First-principles data

formula	space group	system	functional	remark	result
ordered Si₁.₅Ge₀.₅C	I4̄m2, tetragonal	-	revPBE	-	electronic DOS in a window of about ±0.2 eV centered on the Fermi energy 0.070 states/eV per atom
CuMgZn	Imma, orthorhombic	+3.6% uniaxial strain along [100]	DFT (LDA)	-	electronic DOS in a window of about ±0.2 eV centered on the Fermi energy 0.242 states/eV per atom
Ga2NP	P-6m2	-	PBE+D3(BJ)	doubtful	electronic DOS in a window of about ±0.2 eV centered on the Fermi energy 0.067 states/eV per atom
Pd₃Ta	Pm3̄m, cubic	on the lattice of TaRh3	DFT-PBEsol	-	electronic DOS in a window of about ±0.2 eV centered on the Fermi energy 1.498 states/eV per atom; ⟨vF⟩ 2.266 10⁵ m/s
CsTiCl3	P63/mmc	-	PW91	-	electronic DOS in a window of about ±0.2 eV centered on the Fermi energy 0.518 states/eV per atom; spin polarization near the Fermi level 87.20 %
CMoNbSi	R3m, rhombohedral	-	MS2	-	electronic DOS in a window of about ±0.2 eV centered on the Fermi energy 0.838 states/eV per atom; ⟨vF⟩ 3.555 10⁵ m/s
Fe₃Ni₂Pt	C2/m, monoclinic	+3% biaxial strain in the (001) plane	WC	-	electronic DOS in a window of about ±0.2 eV centered on the Fermi energy 0.659 states/eV per atom; spin polarization near the Fermi level -47.22 %; maximum site-projected spin moment 2.792 μ_B
ordered Si₁.₅Sn₀.₅C	P3m1, trigonal	at 2 GPa	DFT (LDA)	doubtful: the k-mesh, or the interpolation on it, may be too coarse	electronic DOS in a window of about ±0.2 eV centered on the Fermi energy 0.310 states/eV per atom
TiW	Cmmm	+3% uniaxial strain along [010]	DFT-r2SCAN	-	electronic DOS in a window of about ±0.2 eV centered on the Fermi energy 1.286 states/eV per atom; ⟨vF⟩ 4.138 10⁵ m/s; σ (uniaxial, tension positive) 5.873 GPa
ZrTi3N4	R-3m	+1.6% biaxial strain in the (0001) plane	DFT-PBEsol	-	electronic DOS in a window of about ±0.2 eV centered on the Fermi energy 0.403 states/eV per atom; ΔE vs. the undeformed cell 7.684 meV atom⁻¹; mean in-plane stress σ∥ (positive = tensile) 7.800 GPa
HfNiRu₂Si₄	Pm, monoclinic	-	LAK	-	electronic DOS in a window of about ±0.2 eV centered on the Fermi energy 0.277 states/eV per atom
MoSe₄Ti	P6̄m2, hexagonal	-0.75% uniaxial strain along [0001]	GFN1-xTB (tight binding)	doubtful: it relaxed to a cell whose proportions differ from the given one's by over 8%	electronic DOS in a window of about ±0.2 eV centered on the Fermi energy 0.364 states/eV per atom; ΔE vs. the undeformed cell 0.372 meV atom⁻¹; σ (uniaxial, tension positive) -0.617 GPa
CuOPbS	Pmmm, orthorhombic	-	LDA+U	doubtful	electronic DOS in a window of about ±0.2 eV centered on the Fermi energy 0.404 states/eV per atom
Hf₃Mo₃Sn₂	R32, rhombohedral	-1.2% biaxial strain in the (11-20) plane	MS2	-	electronic DOS in a window of about ±0.2 eV centered on the Fermi energy 0.909 states/eV per atom
ordered Pd₂Si₀.₅Ge₀.₅	P6̄m2, hexagonal	-	revPBE	-	electronic DOS in a window of about ±0.2 eV centered on the Fermi energy 0.474 states/eV per atom
S₈VZr₃	-	free-standing 2D crystal	DFT-PBE	-	electronic DOS in a window of about ±0.2 eV centered on the Fermi energy 0.362 states/eV per atom; spin polarization near the Fermi level 97.74 %; maximum site-projected spin moment 0.946 μ_B
B2 CoGa	Pm3̄m, cubic	-	DFT-PBEsol	-	electronic DOS in a window of about ±0.2 eV centered on the Fermi energy 0.602 states/eV per atom; ⟨vF⟩ 2.777 10⁵ m/s
CFeO₂Sr	P4/mmm, tetragonal	-2.4% biaxial strain in the (100) plane	DFT-PBEsol	-	electronic DOS in a window of about ±0.2 eV centered on the Fermi energy 0.388 states/eV per atom; spin polarization near the Fermi level -11.85 %; maximum site-projected spin moment 1.811 μ_B; mean in-plane stress σ∥ (positive = tensile) -8.317 GPa
Sr2RuSnO6	C2/m	+2% biaxial strain in the (100) plane	DFT-PBE	-	electronic DOS in a window of about ±0.2 eV centered on the Fermi energy 0.509 states/eV per atom; spin polarization near the Fermi level -99.89 %; maximum site-projected spin moment 1.403 μ_B; ΔE vs. the undeformed cell 8.666 meV atom⁻¹; mean in-plane stress σ∥ (positive = tensile) 5.308 GPa
ReSSe	-	free-standing 2D crystal	revPBE	-	electronic DOS in a window of about ±0.2 eV centered on the Fermi energy 0.587 states/eV per atom
Li2GeWSe6	R3	on the lattice of Li2GeWS6	rev-vdW-DF2	-	electronic DOS in a window of about ±0.2 eV centered on the Fermi energy 0.272 states/eV per atom
Nd₂O₆TiZn	P4/mmm, tetragonal	at 10 GPa	DFT-PBEsol	doubtful	electronic DOS in a window of about ±0.2 eV centered on the Fermi energy 1.532 states/eV per atom
Ge₂Si₄W₃	Fmm2, orthorhombic	+0.8% biaxial strain in the (010) plane	DFT-PBE	doubtful	electronic DOS in a window of about ±0.2 eV centered on the Fermi energy 0.136 states/eV per atom
HfV	P6̄m2, hexagonal	-	DFT-PBE	-	electronic DOS in a window of about ±0.2 eV centered on the Fermi energy 1.399 states/eV per atom; ⟨vF⟩ 2.413 10⁵ m/s; spin polarization near the Fermi level 48.06 %; maximum site-projected spin moment 0.950 μ_B